Calculated properties

We ran r2SCAN on HSE06 geometries on the Cu(i)–N(O) complex in quartz (SiO2) (P3221, no. 154) (charge -1, spin 1/2, about C1 symmetry, nucleus: O with 2 Si at 1.60 to 1.65 Å, 3.37 Å from the atom with the most spin) (remark: this charge is never the stable one) and found that its ¹⁷O quadrupole coupling constant is -5.09 MHz and its atomic spin population (Voronoi partitioning) is 0.018 electrons.